crystal	symmetry	case	method	remark	ionization potential (IP) [eV]
CsLaTe2	R-3m	(11-20) surface, 14.1 Å film	r2SCAN+D3(BJ)-ATM	-	4.3
GaAlSe3	-	Sn substituting for Ga in a sheet, 1 in 6	r2SCAN	-	5.9
CaZnO2	P3121	(10-10) surface, 15.7 Å film	PBEsol+D3(BJ)	-	4.4
Si2Se	-	atomically thin sheet	LDA	-	4.9
SiGe	Pnnm	(010) surface, 11.8 Å film, hydrogen-capped	LDA	-	4.4
Cs2ReFBr5 (100)	I4mm	3.7-Å-thick slab	HSE06	not the ground state	6.4
HgP2	Pna21	(100) surface, 14.7 Å film	PBEsol	-	4.8
CsAgBr2 (001)	P4/nmm	10.1-Å-thick slab	r2SCAN	-	5.4
Ga5AlP4As2 (010)	Cm	17.5-Å-thick slab	SCAN+rVV10	-	5.5
BaTiS4 (110)	C2/c	12.7-Å-thick slab	HSE12	-	5.6
Ga4BP4Sb	-	(11-20)-oriented film, ~8 Å thick, indexed on the ordered crystal's axes, outermost P replaced by As	HISS	-	5.2
CoTeMoO6	-	Va_O^{0} defect (1-fold site) in a sheet, 36-site supercell	r2SCAN	not the ground state; doubtful	5.5